DFT results

Task: estimate the r²SCAN result for the (1 0 0) surface plane of HoH2 [Fm-3m] (terminated by Ho over 2 H and, on the other side, terminated by 2 H over Ho).
Answer: mean surface excess energy per unit area 1.95 J m⁻² and azimuthally averaged mean surface stress (tensile > 0) 0.0 N/m

Q: What does r2SCAN+rVV10 with HSE06 band edges give for a V_P center in In4AsP3 [P-43m]?
A: The full width at half maximum of the emission band at 300 K for hole capture at charge -1 is 0.25 eV.

Q: What does r²SCAN give for the (0 0 1) surface plane of RbSbBrF3 [P-1] (terminated by Br over Sb)?
A: The average surface stress (fxx + fyy)/2 (positive in tension) is 0.1 N/m.

Q: What does r2SCAN with HSE06 band edges give for a V_K center in KH4F5 [I4_1/a] (remark: further charges may be stable)?
A: The number of unpaired electrons (q = 0) is 1 and the number of unpaired electrons (q = -1) is 0.00.

Q: What does r²SCAN give for aluminum hopping between interstitial positions in MoS2 [P6_3/mmc] (bulk 2H, singly positive)?
A: The 2D migration barrier in the (0 0 1) plane is 1.39 eV.

Task: estimate the r²SCAN result for the (10-10) surface plane of Sc4As3Te [P6_3/mmc] (terminated by Sc2As2Te over Sc4As2).
Answer: E_surf 1.6 J m⁻²

Q: What does r2SCAN+rVV10 with HSE06 band edges give for a Br_S center in triclinic NbS3 (2i, frac. coords. 0.04 0.13 0.84, growth conditions minimizing the defect's E_form)?
A: The ΔEf(q = +1) with the Fermi energy at the VBM is 1.09 eV and the ΔEf(q = -1) with the Fermi energy at the VBM is 2.27 eV.

Task: estimate the r²SCAN result for the (11-20) surface of La3FeSiS7 [P63] (ending in half a plane of Fe2Si2S2 over 2 S, from the bulk band edges).
Answer: ionisation energy 4.2 eV

Q: What does r2SCAN with HSE06 band edges give for interstitial O in Y2ZnO4 [C2/m]?
A: The (2+/0) defect level above the top of the valence band is 0.48 eV, the (2+/0) defect level below the bottom of the conduction band is 4.15 eV, the (1-/2-) defect level above the top of the valence band is 1.51 eV and the (1-/2-) defect level below the bottom of the conduction band is 3.12 eV.

Q: What does r²SCAN give for Cu4O3 [I41/amd]?
A: The magnetic moment is 0.0 μB/atom.

Q: What does r2SCAN+U give for the (001) surface of Mg2FeTeO6 [P1] (ending in Mg over 3 O and Te and, on the other side, ending in Fe over 3 O)?
A: The mean surface excess energy per unit area is 0.78 J m⁻² and the azimuthally averaged mean surface stress (tensile > 0) is -1.7 N/m.

Task: estimate the DD-RSH-CAM result for an O_i center in sanbornite (BaSi2O5).
Answer: (1-/2-) defect level above the top of the valence band 5.34 eV and (1-/2-) defect level below the bottom of the conduction band 3.81 eV

Q: What does r2SCAN with HSE06 band edges give for a Mg_Ga center in monoclinic GaAlO3 (remark: further charges may be stable)?
A: The number of unpaired electrons (q = 0) is 1 and the number of unpaired electrons (q = -1) is 0.00.

Q: What does r2SCAN with HSE06 band edges give for a V_Zn center in Cd3ZnS4 [P-43m] (remark: further charges may be stable)?
A: The 0–0 transition energy for electron capture starting from charge state -1 is 1.17 eV, the reorganisation energy λ for electron capture by a centre of charge -1 is 0.60 eV, the ⟨ħω⟩ (e⁻ capture, initial q = -1) is 17 meV, the lower limit of the Huang-Rhys parameter for electron capture at q = -1 is 35.3, the classical barrier for nonradiative electron capture in the -1 charge state is 0.14 eV and the emission maximum assuming radiative electron capture by a center of charge -1 is 0.57 eV.

Q: What does r2SCAN+rVV10 give for the (0001) surface plane of Cs3In2Br9 [P6_3/mmc] (terminated by Cs over 3 Br)?
A: The E_surf is 0.1 J m⁻².

Task: estimate the r²SCAN result for a neutral V_O center in Sr4AlTaO8 [Cmmm] (4i site at (0, 0.16, 0), O-rich conditions).
Answer: energy of formation 6.6 eV